r²SCAN gives an isolated [111] wire in vacuum, 0.98 nm in diameter, of CoSi (P213, #198) (54 atoms per unit cell, composition Co27Si27) (remark: not checked against measurements; partly reconstructed from the ideal cut; magnetic here, unlike the bulk, perhaps spuriously) a formation energy per atom relative to the parent bulk crystal at 0 K of 0.670 eV per atom and an excess energy per unit nominal surface area at 0 K of 2.49 J m⁻².
r²SCAN gives an isolated [001] wire in vacuum, 0.82 nm in diameter, of TiSi (Pnma, #62) (18 atoms per unit cell, composition Ti9Si9) (remark: not checked against measurements; magnetic here, unlike the bulk, perhaps spuriously) a formation energy per atom relative to the parent bulk crystal at 0 K of 0.890 eV per atom and an excess energy per unit nominal surface area at 0 K of 1.99 J m⁻².
r²SCAN predicts that an isolated [100] wire in vacuum, 0.42 nm in diameter, of CoSi2 (Fm-3m, #225) (6 atoms per unit cell, composition Co2Si4) (remark: not checked against measurements; magnetic here, unlike the bulk, perhaps spuriously) has a formation energy per atom relative to the parent bulk crystal at 0 K of 1.703 eV per atom and an excess energy per unit nominal surface area at 0 K of 2.31 J m⁻².
RPBE on rescaled r2SCAN geometries predicts that a free-standing 0.59 nm diameter [100] nanowire of TiN (Fm-3m) (12 atoms per repeat, as Ti6N6) (remark: not checked against measurements) has a formation energy per atom relative to the parent bulk crystal at 0 K of 0.608 eV per atom and an excess energy per unit nominal surface area at 0 K of 1.47 J m⁻².